Calculated properties

Calculations on RbPbYCl6 (P-31c) with r2SCAN+rVV10 yield a mean Bader effective charge QB of Rb of 0.88 e, a mean Bader effective charge QB of Pb of 1.35 e, a mean Bader effective charge QB of Y of 2.18 e and a mean Bader effective charge QB of Cl of -0.74 e.
Calculations on Zr3Ti3SiAs2 (P-62m) with r2SCAN yield a reflectivity (450 nm) of 36 %, a reflectivity (550 nm) of 59 %, a reflectivity (633 nm) of 64 % and a reflectivity (650 nm) of 65 %.
Calculations on rhombohedral Th2Co17 (R-3m, No. 166) with r2SCAN yield a plasma energy of 2.96 eV, a vF,rms of 2.04 ×10⁵ m/s, a λ × ρ0 of 17.7 ×10⁻¹⁶ Ω m², a minimum plasma energy ħω_p of 2.96 eV, a largest principal plasma frequency of 2.98 eV and a resistivity–mean free path product along the best axis of 16.9 ×10⁻¹⁶ Ω m².
With r2SCAN+rVV10 shifted to the HSE06 gap, we obtain for monoclinic C13H11Cl2N3O3 (P2_1, No. 4) an index of refraction at 589 nm along a principal axis tilted 23° from a of 1.58, a RI at 589 nm (along b) of 2.00 and a refractive index (589 nm, 28° from c) of 2.31.